Calculated properties

clean Co(0001) single-crystal surface, ordered monolayer of the phosphonic acid C12H11O3P (R-PO(OH)2 → RPO3H* + ½ H2, R = biphenyl-4-yl), 3.17 molecules per nm², 1 per cell; rev-vdW-DF2 (remark: not checked against measurements; uncertain by about 0.2 μB); spin moment of the ferromagnetic slab after coating minus that before 0.1 μB per molecule
α-Al2O3 (space group R-3c), Ga on Al's site next to La on Al's site, charge +1, spin 1/2, about C1 symmetry, nucleus: O with 3 Al at 1.87 to 2.00 Å and 1 O at 2.13 Å, with the most spin; hybrid DFT (HSE06); atomic p spin population ρ<sub>p</sub> (PAW sphere) 0.495 electrons
PdSi (space group Pnma), free-standing (100) slab, 1.12 nm thick,, 16 atomic layers, both faces Si-terminated and cut 0.97 Å above the next Pd layer; RPBE on rescaled r²SCAN geometries (remark: this method missed its lab check on elements' work functions); WF 4.71 eV
(111)-oriented bixbyite Y<sub>2</sub>O<sub>3</sub> with 3.1 oxygen atoms per nm² of its clean surface exchanged for bromine at 2 Br per O, 1.94 nm² cell; r²SCAN+rVV10 (remark: a rebuilt layer, which a real surface needn't reach; from a provisional projection); pre-modification mean ICOHP of the back bonds to O that survive, at surface Y that becomes bonded to 2 added Br -3.70 eV; avg. ICOHP (Y–O back bonds, intact), after modification, surface Y bound to 2 added Br -3.83 eV
amorphous indium-zinc oxide (1:1 In:Zn), O atom (bonded to 2 In and 2 Zn; 2.63 Å from the defect) at an O vacancy (charge 0; the missing O was bonded to 4 In; nearest metals In at 1.4 Å, In at 2.0 Å, In at 2.4 Å, In at 2.5 Å and Zn at 3.3 Å); DFT (r2SCAN) (remark: not checked against measurements; a learned potential made the glass; with the core hole its sign may differ); initial-state chemical shift of the O 1s binding energy from its mean in the defect-free film 0.43 eV; change in the atom's initial-state O 1s binding energy on introducing the defect 0.17 eV
the reaction Cu(P(CH3)3)(Cp)* → Cu(Cp)* + P(CH3)3* on Al-terminated θ-CuAl2(001) precovered with 6.0 C2H5 per nm², 1.83 nm² cell; r²SCAN+rVV10//rev-vdW-DF2 (remark: the same calculation in rev-vdW-DF2 missed its lab check on clean surfaces' barriers; the surface itself rearranges; the layer rearranges into a higher form than its reference, and a lower one may exist; the search may have missed a lower arrangement of the layer; getting through the layer probably has a higher barrier; it binds differently on the clean surface); transition-state energy relative to that on the clean surface, both referenced to the gas phase 2.45 eV
IrO2 (space group P42/mnm), P trapped at a vacancy of O; r²SCAN+rVV10 on rescaled r²SCAN geometries (remark: not checked against measurements); base-10 logarithm of the number of vacancies per host atom needed to bind half of the phosphorus atoms at 100 °C -35.6; base-10 logarithm of the number of vacancies per host atom needed to bind half of the phosphorus atoms at 400 °C -19.8; base-10 logarithm of the number of vacancies per host atom needed to bind half of the phosphorus atoms at 800 °C -12.5
a-InGaZnO (In:Ga:Zn = 3:2:1), O atom (bonded to 3 In and 1 Ga at 1.96 to 2.32 Å), defect-free, quenched sample 4; LAK on r²SCAN geometries (remark: such values missed their lab check; a learned potential made the glass); NQCC C_Q for ¹⁷O 2.14 MHz
reaction Ni(CH2CHCH2)(Cp)* → Ni(CH2CHCH)(Cp)* + H* on Ni/Si-terminated NiSi(111) precovered with 2.6 Si per nm², 1.16 nm² cell; r²SCAN+rVV10//rev-vdW-DF2 (remark: the same calculation in rev-vdW-DF2 missed its lab check on clean surfaces' barriers); intrinsic activation energy of the surface step, from the adsorbed reactant 1.19 eV
Mo<sub>3</sub>Si (space group Pm-3n), bound Ar–vacancy pair, with the vacancy on the Mo site,; DFT (r2SCAN) (remark: not checked against measurements; the small cell strains the interstitial, raising its energy); base-10 logarithm of the number of vacancies per host atom needed to bind half of the argon atoms at 100 °C -94.9; base-10 logarithm of the number of vacancies per host atom needed to bind half of the argon atoms at 400 °C -52.7; base-10 logarithm of the number of vacancies per host atom needed to bind half of the argon atoms at 800 °C -33.2
F-covered monoclinic ZrO<sub>2</sub>(-111), 18.0 F atoms/nm², reaction Zr* + 4 F* + 2 CH3OH(g) → Zr vacancy + ZrF2(OCH3)2(g) + 2 HF(g) at a top Zr atom (originally bonded to 6 F; already out on the surface, 6.4 Å from its lattice site), in a rebuilt form of the surface, 1.33 nm² cell; r²SCAN+rVV10 (remark: this method missed its lab check on which materials etch; the surface has many rebuilt forms, and lower ones may exist; the surface is metastable, as it has a lower form); overall reaction energy, normalised to the number of atoms removed 3.36 eV
Ru(PhEt)(chd) adsorbed on Ru(10-15) precovered with 1.2 PhEt per nm², 1.69 nm² cell, PhEt: ethylbenzene, chd: 1,3-cyclohexadiene; rev-vdW-DF2 (remark: an adsorbate's ring lies on the surface, and has nearly left its metal); nearest-neighbour distance from adsorbate Ru to surface Ru 2.50 Å; minimum adsorbate–surface C–Ru distance 2.16 Å; longest C-C bond length in the adsorbate 1.54 Å; maximum Ru-C bond length within the adsorbate 2.54 Å; d(Ru–H) in the adsorbate 1.95 Å; d(C–H) in the adsorbate 1.14 Å
the gas-phase oxidative addition Ru(chd)(CO)2 + H2S → RuH(chd)(SH)(CO)2, chd: 1,3-cyclohexadiene; ωB97M-V//ωB97X-D3(BJ); quantum tunnelling correction factor at 100 °C from the Eckart model for the highest transition state 1; quantum tunnelling correction factor at 200 °C from the Eckart model for the highest transition state 1; quantum tunnelling correction factor at 300 °C from the Eckart model for the highest transition state 1; quantum tunnelling correction factor at 400 °C from the Eckart model for the highest transition state 1
clean Au(111) single-crystal surface, ordered monolayer of the amine C18H39N (R-NH2 → RNH2*, R = octadecyl), 4.58 molecules per nm², 1 per cell; rev-vdW-DF2 (remark: this kind of calculation missed its lab check; without the herringbone reconstruction); d<sub>SAM</sub> (top uncoated-surface atom to top adsorbate atom, excl. H) 20.0 Å
Si0.5Ge0.5(100)-(2×1), with one H on each dimer atom, Zr atom (in Cl3Zr; bonded to 3 Cl, and to Si of the surface) of the adsorbed product of the step Si-H* + ZrCl4 → Si-ZrCl3* + HCl, coverage 0.82 per nm²; r²SCAN ΔSCF on r²SCAN+rVV10 geometries (remark: not checked against measurements; one random arrangement of the alloy; the product may have lower forms; less sure for a transition metal in a compound); initial-state term of ΔE<sub>B</sub>(Zr 3d5/2) relative to Zr attached to 4 Cl in ZrCl<sub>4</sub> gas -0.67 eV
bare Cu(110), band of the rock of CH3 bonded to Si (mixed with the antisymmetric Si-C stretch of CH3 bonded to Si; the lower in wavenumber of 2 such; 4 modes per cell) at the reacting site after the step SiMe3(NMe2) → SiMe3* + NMe2*, 1.1 nm² cell; rev-vdW-DF2 (remark: such values missed their lab check in r2SCAN+rVV10; the product may have lower forms); harmonic vibrational frequency (intensity-weighted average) 690 1/cm